Calculated properties

r2SCAN+SOC gives rhombohedral ordered TaGe0.75Sn0.25 (R3m) a density of states within about 0.2 eV of the Fermi energy of 0.624 states/eV per atom.
r2SCAN+rVV10 predicts that MoN2F4 (P-1) (at 4 GPa) has a calculated bandgap of 0.4 eV.
PBEsol gives Zn2HgSTe2 (Imm2) (on the lattice of Cd2HgSTe2) a calculated bandgap of 0.0 eV.
PBEsol gives rhombohedral NiAlO3 (R-3) a lowest zone-centre optic mode frequency (negative when imaginary) of 254.6 cm^-1.
PBEsol gives monoclinic RbNaTeBr4Cl2 (C2) a mean atomic volume of 36 Å^3/atom.
PBEsol predicts that YRu (P63/mmc) has a mean atomic volume of 22 Å^3/atom.
PBEsol gives orthorhombic Y2ScInN4 (Cmmm) (+1.2% biaxial strain in the (001) plane) (remark: without LO-TO splitting) a top zone-centre optical mode of 603 cm^-1.
HSE06 gives triclinic AlInGa4P4Sb2 (P1) an average distance from Al to its 4 nearest neighbors of 2.467 Å.